DFT results

Formula	System	Method	Remark	⁷¹Ga quadrupolar coupling constant C_Q [MHz]
InGaZnO4 in a low-density amorphous state at 5.24 g/cm³	Ga atom (bonded to 4 O; 3.88 Å from the defect) at an O vacancy holding one H (charge +1; as H on metal; the missing O was bonded to 2 In and 1 Zn; nearest metals In at 2.0 Å, In at 2.1 Å, Zn at 2.2 Å, Zn at 3.1 Å and Ga at 3.2 Å)	HSE06 on r2SCAN geometries	such values missed their lab check; a learned potential made the glass; the sign means little, as η is near 1	20.5